Simulation summary

Crystal; Space group; Case; Functional; Remark; Result
B-Ta₂O₅; -; arsenic-on-oxygen substitution, 8f site, 2-fold Ta coordination, ⟨d⟩ = 1.92 Å; r²SCAN with HSE06 band edges; "an unsure finite-size correction; the host's gap is unsure; this method missed its lab check"; "transition level above valence band (+7/+5) 1.88 eV; transition level below conduction band (+7/+5) 2.86 eV"
ligand dissociation step on Ir(100) (BHOC(CF₃)(CHC(CF₃)(O))* → hfac* + BH*); -; hfac: hexafluoroacetylacetonate; rev-vdW-DF2; not checked against measurements; reaction energy (each species adsorbed separately) -0.44 eV
amorphous In-Zn-O with In:Zn = 1:3; -; "In atom (bonded to 5 O; 3.39 Å from the defect) at interstitial H (charge -1; as a hydroxyl; nearest metals In at 2.4 Å, In at 2.5 Å, Zn at 2.6 Å, Zn at 2.8 Å and In at 3.0 Å)"; HSE06 on r²SCAN geometries; "such values missed their lab check, which had only other elements; a learned potential made the glass; it may ionize in a larger cell; metals trap two of the electrons, and in HSE06 such forms are almost never as stable as charge +1"; quadrupole coupling C_Q of ¹¹⁵In 189 MHz
polar Pca2_1 Hf₀.₅Zr₀.₅O₂(001) slab between the O faces of two RuO₂(100) electrodes shorted together; -; 8 cation planes thick, ordered alloy, rutile RuO2 strained to fit the film, abrupt single-domain model, polarization counted from cubic fluorite, with 1/2 O removed and 1/2 N added for each outermost cation at its top interface, polarized toward the top interface; PBEsol on r²SCAN+rVV10 geometries; "not checked against measurements; an electrode reconstructed; the film became distorted at an interface; sensitive to spin in the reference capacitor; the reference film became distorted at an interface"; shift of the top interface's electron barrier from the stoichiometric interface's -0.15 eV
reaction Ru(Me-amd)2(CO)2* → Ru(Me-amd)2(CO)* + CO* on Ru(0001) precovered with 5.7 NH per nm²; -; 1.59 nm² cell, Me-amd: N,N'-dimethylacetamidinate; r²SCAN+rVV10//rev-vdW-DF2; "the same calculation in rev-vdW-DF2 missed its lab check on clean surfaces' barriers; the clean surface was searched harder than the layer; it binds differently on the clean surface"; energy of the transition state less that on the clean surface, both relative to the gas 1.32 eV
Mo; Im-3m; Ag-O pair (Ag on Mo's site and interstitial O), 108-site supercell, 2.11 Å apart, sharing no host neighbours, O beside 5 Mo; r²SCAN; "not checked against measurements; the interaction reaches far, so further shells and periodic images may matter"; binding energy (positive if they attract) 0.151 eV
amorphous In-Ga oxide (In:Ga = 1:1); -; "O atom (bonded to 1 In and 2 Ga; 2.99 Å from the defect) at an O vacancy holding one H (charge -1; as H on metal; the missing O was bonded to 3 In and 1 Ga; nearest metals In at 1.6 Å, Ga at 1.7 Å, In at 2.4 Å, In at 2.4 Å and Ga at 3.6 Å)"; HSE06 on r²SCAN geometries; "such values missed their lab check; a learned potential made the glass; metals trap two of the electrons, and in HSE06 such forms are almost never as stable as charge +1"; quadrupole coupling C_Q of ¹⁷O 6.52 MHz
HfO2; Pca21; Sr on Hf's site next to Y on Hf's site, charge 0, spin 1/2, about C1 symmetry, nucleus: Hf with 7 O at 2.06 to 2.20 Å, 2.12 Å from the atom with the most spin; r²SCAN on HSE06 geometries; "a lower, rearranged state exists; the electron may be partly the host's own; the isotropic part lacks core polarization"; "isotropic ¹⁷⁷Hf hyperfine coupling a -20.6 MHz; axial ¹⁷⁷Hf hyperfine coupling b (A∥ = a + 2b) 0.53 MHz"
NiAl; Pm-3m; I trapped at a vacancy of Al, I next to 8 Ni and 6 Al; r²SCAN+rVV10 on rescaled r²SCAN geometries; "not checked against measurements; the lowest interstitial has a host atom off its site, which may take a high barrier to reach; the small cell strains the interstitial, raising its energy; the lone vacancy reconstructs, with one Ni atom moved from its own site to a site of Al"; "binding energy of interstitial I to the vacancy (positive if they attract, without zero-point energy) 7.13 eV; binding energy of interstitial I to the vacancy (positive if they attract, with zero-point energy from r2SCAN) 7.13 eV"
wz-AlN with Y on 16.7% of all cation sites, ordered into alternate cation layers along c; -; stress: 0, cell: Al₄₀Y₈N₄₈, polarization switching: homogeneous, path: via layered hexagonal; r²SCAN; not checked against measurements; "switching barrier 272.0 meV per formula unit; energy of the reversed state relative to the start, with the dopants left in place -0.1 meV per formula unit"
NbB2; P6/mmm; Fe migration by the vacancy mechanism, on Nb's site, paired with a vacancy of Nb; optB86b-vdW on r²SCAN geometries; not checked against measurements; solute-vacancy binding energy (positive if they attract) -0.02 eV
hydroxylated (0001) slab of hexagonal La₂O₃ bearing 10.0 OH per square nanometer of surface; -; reaction O-H* + ZnEt2 → O-ZnEt* + C2H6 (first ligand exchange), 1.20 nm² surface cell; HSE06-D3(BJ)//r²SCAN+rVV10; r2SCAN+rVV10 missed its lab check on barriers; "activation barrier (from the adsorbed state) 0.92 eV; transition-state energy (relative to the separated reactants) -0.44 eV; reverse barrier (from the adsorbed products) 1.72 eV; overall barrier (largest rise from any state to a later one, desorption included) 0.92 eV"